Computed values

formula & symmetry & functional & result \\
\hline
Ba2CaCu2MoO8 & P4/mmm & r2SCAN+U & Ba 5p orbital occupancy per atom 5.9; normalized first moment of the occupied Ba 5p projected density of states about E$_F$ -11.39 eV; Cu 3d orbital occupancy per atom 9.2; normalized first moment of the occupied Cu 3d projected density of states about E$_F$ -3.72 eV; Mo 4d orbital occupancy per atom 3.4; normalized first moment of the occupied Mo 4d projected density of states about E$_F$ -5.58 eV \\
Be2 Ge1 P4 Sn1 & I$\bar{4}$ & DFT-r2SCAN & P 3p orbital occupancy per atom 3.6; occupied P 3p band center relative to the valence band maximum -3.18 eV \\
Cl3 In1 Sn1 & R3c & r2SCAN+rVV10 & Cl 3p orbital occupancy per atom 5.4; occupied Cl 3p band center relative to the valence band maximum -2.57 eV \\
Ba3 Ga4 Rh4 & I$\bar{4}$3m & DFT-r2SCAN & Ba 5p orbital occupancy per atom 5.9; normalized first moment of the occupied Ba 5p projected density of states about E$_F$ -13.61 eV; Rh 4d orbital occupancy per atom 8.5; normalized first moment of the occupied Rh 4d projected density of states about E$_F$ -2.21 eV; Ga 4s orbital occupancy per atom 1.4; normalized first moment of the occupied Ga 4s projected density of states about E$_F$ -6.29 eV \\
BaCuO$_2$ (barium cuprate) & P4/mmm & DFT-r2SCAN & Ba 5p orbital occupancy per atom 5.9; normalized first moment of the occupied Ba 5p projected density of states about E$_F$ -11.14 eV; Cu 3d orbital occupancy per atom 9.3; normalized first moment of the occupied Cu 3d projected density of states about E$_F$ -2.96 eV; O 2p orbital occupancy per atom 5.3; normalized first moment of the occupied O 2p projected density of states about E$_F$ -2.47 eV \\
Mg1 Si1 Sr1 & P6$_3$/mmc & DFT-r2SCAN & Si 3p orbital occupancy per atom 4.4; occupied Si 3p band center relative to the valence band maximum -1.74 eV \\
Hf4Fe4Ge7 & I4/mmm & DFT-r2SCAN & Hf 5d orbital occupancy per atom 3.2; normalized first moment of the occupied Hf 5d projected density of states about E$_F$ -2.78 eV; Fe 3d orbital occupancy per atom 6.9; normalized first moment of the occupied Fe 3d projected density of states about E$_F$ -2.55 eV; Ge 4s orbital occupancy per atom 1.4; normalized first moment of the occupied Ge 4s projected density of states about E$_F$ -9.35 eV \\
Ag1 Ba1 In2 Ir1 & P4/mmm & DFT-r2SCAN & In 5s orbital occupancy per atom 1.4; normalized first moment of the occupied In 5s projected density of states about E$_F$ -5.70 eV; In 5p orbital occupancy per atom 2.3; normalized first moment of the occupied In 5p projected density of states about E$_F$ -2.62 eV \\
C$_4$H$_4$BrKN$_2$O$_3$ & P2$_1$/c & r2SCAN+rVV10 & N 2p orbital occupancy per atom 3.9; occupied N 2p band center relative to the valence band maximum -6.39 eV; H 1s orbital occupancy per atom 0.6; occupied H 1s band center relative to the valence band maximum -6.37 eV; Br 4p orbital occupancy per atom 5.7; occupied Br 4p band center relative to the valence band maximum -0.38 eV \\
Ge2 Pd1 Zr2 & P4/mbm & DFT-r2SCAN & Zr 4d orbital occupancy per atom 3.1; normalized first moment of the occupied Zr 4d projected density of states about E$_F$ -2.47 eV; Pd 4d orbital occupancy per atom 9.2; normalized first moment of the occupied Pd 4d projected density of states about E$_F$ -3.66 eV; Ge 4s orbital occupancy per atom 1.3; normalized first moment of the occupied Ge 4s projected density of states about E$_F$ -9.63 eV \\
La2 Ru3 Si1 & R$\bar{3}$m & DFT-r2SCAN & Si 3p orbital occupancy per atom 2.7; normalized first moment of the occupied Si 3p projected density of states about E$_F$ -3.36 eV \\
Al2 Cr1 S4 & I$\bar{4}$ & DFT-r2SCAN & Al 3p orbital occupancy per atom 1.6; Cr 3d orbital occupancy per atom 4.7; occupied Cr 3d band center relative to the valence band maximum -1.27 eV; S 3p orbital occupancy per atom 4.8; occupied S 3p band center relative to the valence band maximum -3.10 eV \\
PbZrGeO5 & C2/c & DFT-r2SCAN & Pb 6s orbital occupancy per atom 1.9; occupied Pb 6s band center relative to the valence band maximum -5.32 eV; Pb 6p orbital occupancy per atom 0.8; occupied Pb 6p band center relative to the valence band maximum -3.16 eV; Zr 4d orbital occupancy per atom 1.7; occupied Zr 4d band center relative to the valence band maximum -3.51 eV \\
Ti4GaSn & C2/m & DFT-r2SCAN & Sn 5s orbital occupancy per atom 1.3; normalized first moment of the occupied Sn 5s projected density of states about E$_F$ -8.16 eV; Sn 5p orbital occupancy per atom 3.1; normalized first moment of the occupied Sn 5p projected density of states about E$_F$ -3.15 eV \\
Au1 O1 S1 Y1 & P222$_1$ & DFT-r2SCAN & Y 4d orbital occupancy per atom 1.3; occupied Y 4d band center relative to the valence band maximum -3.64 eV; Au 5d orbital occupancy per atom 9.5; occupied Au 5d band center relative to the valence band maximum -2.95 eV; O 2p orbital occupancy per atom 4.9; occupied O 2p band center relative to the valence band maximum -3.50 eV \\
B2 C1 Th1 & R$\bar{3}$m & DFT-r2SCAN & Th 6d orbital occupancy per atom 2.3; normalized first moment of the occupied Th 6d projected density of states about E$_F$ -4.00 eV; Th 5f orbital occupancy per atom 0.6; normalized first moment of the occupied Th 5f projected density of states about E$_F$ -2.22 eV; B 2p orbital occupancy per atom 2.3; normalized first moment of the occupied B 2p projected density of states about E$_F$ -4.78 eV \\
C14H13AgF6N5P & P-1 & r2SCAN+rVV10 & N 2p orbital occupancy per atom 3.4; occupied N 2p band center relative to the valence band maximum -4.30 eV; H 1s orbital occupancy per atom 0.7; occupied H 1s band center relative to the valence band maximum -6.14 eV; F 2p orbital occupancy per atom 5.6; occupied F 2p band center relative to the valence band maximum -5.15 eV \\
Fe1 Nb1 Rh14 & P4/mmm & DFT-r2SCAN & Nb 4d orbital occupancy per atom 4.0; normalized first moment of the occupied Nb 4d projected density of states about E$_F$ -3.35 eV; Fe 3d orbital occupancy per atom 6.4; normalized first moment of the occupied Fe 3d projected density of states about E$_F$ -3.70 eV; Rh 4d orbital occupancy per atom 8.2; normalized first moment of the occupied Rh 4d projected density of states about E$_F$ -3.03 eV \\
MoCr2 & Fd-3m & DFT-r2SCAN & Mo 4d orbital occupancy per atom 5.2; normalized first moment of the occupied Mo 4d projected density of states about E$_F$ -2.53 eV; Cr 3d orbital occupancy per atom 5.1; normalized first moment of the occupied Cr 3d projected density of states about E$_F$ -2.21 eV \\
Ni2 Si3 & P6$_3$/mmc & DFT-r2SCAN & Ni 3d orbital occupancy per atom 8.9; normalized first moment of the occupied Ni 3d projected density of states about E$_F$ -3.08 eV; Si 3p orbital occupancy per atom 2.8; normalized first moment of the occupied Si 3p projected density of states about E$_F$ -4.62 eV \\
Al1 In1 La1 Zn2 & I$\bar{4}$m2 & DFT-r2SCAN & La 5d orbital occupancy per atom 2.5; normalized first moment of the occupied La 5d projected density of states about E$_F$ -1.98 eV; La 4f orbital occupancy per atom 0.1; normalized first moment of the occupied La 4f projected density of states about E$_F$ -1.52 eV; Zn 3d orbital occupancy per atom 9.9; normalized first moment of the occupied Zn 3d projected density of states about E$_F$ -7.52 eV \\
C$_4$H$_6$MnO$_6$ & P2$_1$2$_1$2$_1$ & r2SCAN+U+rVV10 & Mn 3d orbital occupancy per atom 5.2; occupied Mn 3d band center relative to the valence band maximum -1.95 eV; H 1s orbital occupancy per atom 0.5; occupied H 1s band center relative to the valence band maximum -6.62 eV; C 2p orbital occupancy per atom 2.2; occupied C 2p band center relative to the valence band maximum -6.16 eV \\
SbCl4F & I-4 & r2SCAN+rVV10 & F 2p orbital occupancy per atom 5.6; occupied F 2p band center relative to the valence band maximum -4.23 eV \\
MoNi2Rh & I-4m2 & DFT-r2SCAN & Mo 4d orbital occupancy per atom 5.2; normalized first moment of the occupied Mo 4d projected density of states about E$_F$ -3.30 eV; Ni 3d orbital occupancy per atom 8.8; normalized first moment of the occupied Ni 3d projected density of states about E$_F$ -2.05 eV; Rh 4d orbital occupancy per atom 8.2; normalized first moment of the occupied Rh 4d projected density of states about E$_F$ -3.39 eV \\